| compound | symmetry | case | theory | result |
|---|---|---|---|---|
| rutile SnO$_2$ | - | Ta atom occupying a Sn lattice site paired with a Zn atom occupying a Sn lattice site, charge +1, spin 1, about C1 symmetry, nucleus: Sn with 6 O at 2.02 to 2.21 Å, 3.69 Å from the atom with the most spin | HSE06 | Voronoi spin population of the atom -0.007 electrons; net s-electron spin within the atom's projector augmented-wave sphere -0.003 electrons; spin-up minus spin-down p occupation in the atom's PAW sphere -0.007 electrons; atomic d spin population ρ$_d$ (PAW sphere) -0.003 electrons; f-projected spin magnetization within the atom's PAW sphere 0.001 electrons |
| 4H-SiC | P63mc | S on C's site next to vanadium (V, which isn't a vacancy) on Si's site, 4H polytype, charge +3, on the C site with 4 Si at 1.89 Å and the Si site with 4 C at 1.88 to 1.89 Å, atom: C with 3 Si at 1.89 to 1.92 Å and 1 V at 1.90 Å, 1.9 Å from the defect | r2SCAN | ground-state partial charge on carbon from Bader analysis -2.27 e; Bader charge difference Δq of C (defective minus pristine crystal) 0.46 e |